## moganite (silicon(IV) oxide), +1.5% biaxial strain parallel to (010), zero out-of-plane strain
MACE-MPA-0 (machine-learned potential) results
strain energy: 2.366 meV atom⁻¹
average in-plane stress (tensile positive): 2.097 GPa

## NbTiZrN3 (P3m1)
r2SCAN results
cell volume per atom: 10.8 Å^3/atom